Computed values

r²SCAN predicts that Sr2Ca2In2N [I41/amd] has a minimum calcium–nitrogen bond distance d_min of 2.34 angstrom, a minimum strontium–nitrogen bond distance d_min of 2.60 angstrom and a nearest-neighbour In–In distance of 3.21 angstrom.
r²SCAN predicts that BaIrZn3 [Imma] has a real part of the dielectric function at 633 nm of 5.4 and an imaginary part of the dielectric constant at a wavelength of 633 nm of 9.8.
r2SCAN+U gives Li2CrTc3O8 [R3m] a ∂Eg/∂p of -3.9 meV/GPa, a theoretical bandgap volume deformation potential αV of 0.64 eV, a theoretical slope of the minimum direct gap vs. ln(V/V0) of 0.39 eV, a normalized volume derivative of the magnetic moment, (V/M)(dM/dV) of 0.10 and a modulus of hydrostatic compression of 165 GPa.
r2SCAN shifted to the HSE06 gap gives Fr2Mg3H8 [C2/m] a RI at 589 nm (5° from the c axis) of 1.83, a nb(589 nm) of 1.86 and a n (λ = 589 nm, E nearly ⊥ bc) of 1.86.
r²SCAN predicts that Zr2AuGa [P4/mmm] has a R at λ = 450 nm of 46 %, a R at λ = 550 nm of 54 %, a R at λ = 633 nm of 55 % and a R at λ = 650 nm of 54 %.
r²SCAN gives Ca2CuAl [Amm2] a C11 of 59.0 GPa, a C12 of 30.9 GPa, a C13 of 24.7 GPa, a C22 of 38.0 GPa, a C23 of 34.4 GPa and a C33 of 55.7 GPa.
r2SCAN+rVV10 predicts that BiB4O6(OH)3 [P-1] has a C45 of -1.3 GPa, a C46 of -8.0 GPa and a C56 of 19.9 GPa.
r²SCAN gives K4NaF6 [R-3c] a F 2p partial density of states at the Fermi level per eV per F atom of 1.67.
r2SCAN+rVV10 gives SrCd2Br6 [C2/m] a volume of 34.2 Å^3/atom.
r²SCAN predicts that Zr3NiPd3As4 [Pm] has a C11 of 190 GPa, a C12 of 101 GPa, a C13 of 90.2 GPa, a C22 of 201 GPa, a C23 of 107 GPa and a C33 of 248 GPa.
r²SCAN predicts that ScZr2Ru4Al [R-3m] has a magnitude of e²qQ/h at the Zr site of 2.12 MHz, a highest zero-field quadrupole resonance frequency of the Zr nuclei of 0.635 MHz, an electric field gradient Vzz at Al of -0.47 ×10²¹ V/m², an Al quadrupolar asymmetry parameter ηQ of 0.00, a magnitude of e²qQ/h at the Al site of 1.66 MHz and a highest zero-field quadrupole resonance frequency of the Al nuclei of 0.499 MHz.
r²SCAN predicts that NaBaSc(BO3)2 [R-3] has a me* (∥ ab) of 1.6 m0 and an electron mass parallel to the c-axis of 22 m0.
r²SCAN predicts that HoNi2B2 [C2/c] has a real part of the dielectric function at 633 nm of -0.92 and an imaginary part of the dielectric constant at a wavelength of 633 nm of 15.
r²SCAN predicts that Sc6InAs2Te3 [C2/m] has a resistivity × MFP, worst axis of 42.7 ×10⁻¹⁶ Ω m².
r²SCAN predicts that LaAu3Ga2 [C2/m] has a R at λ = 450 nm of 47 %, a R at λ = 550 nm of 58 %, a R at λ = 633 nm of 64 % and a R at λ = 650 nm of 64 %.
r2SCAN+rVV10 gives C15H6BrNO3 [P-1] a magnitude of e²qQ/h at the Br site of 583 MHz and a highest zero-field quadrupole resonance frequency of the Br nuclei of 293 MHz.
r2SCAN+U+rVV10 gives Rb3V2Cl9 [P63/mmc] a mean atomic spin moment of vanadium including its induced spin density of 2 μ_B.
r²SCAN predicts that SrIr6In6 [Immm] has a 5d-projected electron count per Ir site in the occupied bands of 8.1, a normalized first moment of the occupied Ir 5d projected density of states about EF of -2.47 eV, a 5s-projected electron count per In site in the occupied bands of 1.1, a normalized first moment of the occupied In 5s projected density of states about EF of -6.11 eV, a 5p-projected electron count per In site in the occupied bands of 2.1 and a normalized first moment of the occupied In 5p projected density of states about EF of -3.72 eV.
r2SCAN+rVV10 predicts that Y5Te8 [C2/m] has a Fermi-level density of states of 0.41 per eV per atom.
r²SCAN gives Ta6Nb5W [Immm] an E_form of -0.01 eV per atom.
r2SCAN+rVV10 predicts that Ba2RuRhSi2 [P-4m2] has a C11 of 115 GPa, a C12 of 36.1 GPa, a C13 of 12.4 GPa, a C33 of 25.8 GPa, a C44 of 7.2 GPa and a C66 of 61.0 GPa.
r2SCAN+rVV10 shifted to the HSE06 gap gives Bi3AlTe6 [Cmc21] a theoretical offset of the absorption onset above the band gap of 0.23 eV, a photon energy at which the direct absorption coefficient reaches 10 μm⁻¹ of 1.34 eV, an α_direct at λ = 589 nm of 65 per μm and a photovoltaic efficiency limit of a 0.5 μm film from direct optical transitions of 21.9 %.
r²SCAN predicts that SmZrF7 [P21/c] has a Bader partial charge averaged over Sm sites of 2.45 e, a Bader partial charge averaged over Zr sites of 2.91 e and a Bader partial charge averaged over F sites of -0.77 e.
r²SCAN gives SrGe4O9 [P321] a bulk-to-shear modulus ratio of 2.28, a speed of sound (longitudinal) of 5.69 km/s, a shear wave velocity of 2.99 km/s, an average sound velocity of 3.35 km/s, a Debye temp. of 427 K and a glass limit of κ_lat of 1.2 W/m·K.